Simulation summary

Sr2AuZn7 [P-4m2] was studied in r2SCAN meta-GGA, where its nearest neighbours (Zn–Zn) equals 2.56 Å, its nearest neighbours (Au–Zn) equals 2.60 Å and its nearest neighbours (Sr–Zn) equals 3.35 Å. Within r2SCAN meta-GGA, DyMoC2 [Pnma] is found to have a nearest neighbours (Mo–C) of 2.02 Å and a nearest neighbours (Dy–C) of 2.45 Å. LiAgPuCl6 [P-31c] was studied in r²SCAN+U, where its nearest neighbours (Li–Cl) equals 2.58 Å, its nearest neighbours (Pu–Cl) equals 2.61 Å and its nearest neighbours (Ag–Cl) equals 2.75 Å. Within r²SCAN+U, Fr3FeF6 [Fm-3m] is found to have a nearest neighbours (Fe–F) of 1.95 Å and a nearest neighbours (Fr–F) of 2.87 Å. Within r2SCAN meta-GGA, Mn2RuIr [P4/mmm] is found to have a nearest neighbours (Mn–Ir) of 2.64 Å and a nearest neighbours (Mn–Ru) of 2.64 Å. NiPd3Se8 [C2/m] was studied in r²SCAN+rVV10, where its nearest neighbours (Ni–Se) equals 2.41 Å and its nearest neighbours (Pd–Se) equals 2.51 Å. Within r²SCAN+rVV10, HgC3NH4Cl2 [P-1] is found to have a nearest neighbours (H–C) of 1.09 Å, a nearest neighbours (N–C) of 1.33 Å and a nearest neighbours (Hg–Cl) of 2.38 Å. Within r²SCAN+rVV10, Rb3DyHo2S6 [C2/m] is found to have a nearest neighbours (Ho–S) of 2.74 Å, a nearest neighbours (Dy–S) of 2.75 Å and a nearest neighbours (Rb–S) of 3.29 Å. Within r²SCAN+U, Sr2YCu2FeO7 [Ima2] is found to have a nearest neighbours (Fe–O) of 1.87 Å, a nearest neighbours (Cu–O) of 1.93 Å, a nearest neighbours (Y–O) of 2.35 Å and a nearest neighbours (Sr–O) of 2.47 Å. SrPtBi [P-6m2] was studied in r²SCAN+rVV10, where its nearest neighbours (Pt–Bi) equals 2.71 Å and its nearest neighbours (Sr–Bi) equals 3.47 Å. Hf3Ti [Imm2] was studied in r2SCAN meta-GGA, where its nearest neighbours (Hf–Ti) equals 3.04 Å and its nearest neighbours (Hf–Hf) equals 3.06 Å. Ca2Rh3Si5 [C2/c] was studied in r2SCAN meta-GGA, where its nearest neighbours (Rh–Si) equals 2.38 Å and its nearest neighbours (Ca–Si) equals 3.00 Å. Co3PtN [Pm-3m] was studied in r2SCAN meta-GGA, where its nearest neighbours (Co–N) equals 1.90 Å and its nearest neighbours (Co–Pt) equals 2.68 Å. Within r2SCAN meta-GGA, Li4IrO5 [P-1] is found to have a nearest neighbours (Ir–O) of 1.87 Å and a nearest neighbours (Li–O) of 2.03 Å. Within r2SCAN meta-GGA, La2CoSi3 [P6/mmm] is found to have a nearest neighbours (Co–Si) of 2.29 Å and a nearest neighbours (La–Si) of 3.20 Å. Within r²SCAN+U, Mg6NiCrO8 [P4/mmm] is found to have a nearest neighbours (Ni–O) of 2.07 Å, a nearest neighbours (Cr–O) of 2.09 Å and a nearest neighbours (Mg–O) of 2.09 Å. Within r²SCAN+rVV10, Rb4KCe3Se8 [R-3m] is found to have a nearest neighbours (Ce–Se) of 2.89 Å, a nearest neighbours (K–Se) of 3.15 Å and a nearest neighbours (Rb–Se) of 3.31 Å. Within r²SCAN+rVV10, SbClF8 [P-1] is found to have a nearest neighbours (Cl–F) of 1.58 Å and a nearest neighbours (Sb–F) of 1.88 Å. Sc3Mg2Pd3 [P6_3/mcm] was studied in r2SCAN meta-GGA, where its nearest neighbours (Mg–Mg) equals 2.75 Å and its nearest neighbours (Sc–Pd) equals 2.76 Å. Within r²SCAN+U+rVV10, K2NaCrCl6 [Fm-3m] is found to have a nearest neighbours (Cr–Cl) of 2.34 Å, a nearest neighbours (Na–Cl) of 2.64 Å and a nearest neighbours (K–Cl) of 3.53 Å. Within r2SCAN meta-GGA, PuRuGaH2 [Cmcm] is found to have a nearest neighbours (Ru–H) of 1.74 Å, a nearest neighbours (Pu–H) of 2.32 Å and a nearest neighbours (Ru–Ga) of 2.59 Å. Within r2SCAN meta-GGA, HfNiPdAl [P-3m1] is found to have a nearest neighbours (Ni–Al) of 2.49 Å, a nearest neighbours (Pd–Al) of 2.52 Å and a nearest neighbours (Hf–Ni) of 2.59 Å. Within r2SCAN meta-GGA, Ba4GaSb [Pnma] is found to have a nearest neighbours (Ba–Ga) of 3.35 Å and a nearest neighbours (Ba–Sb) of 3.44 Å. Within r²SCAN+U, Cs2Pu2Cl7 [Cmmm] is found to have a nearest neighbours (Pu–Cl) of 2.88 Å and a nearest neighbours (Cs–Cl) of 3.36 Å.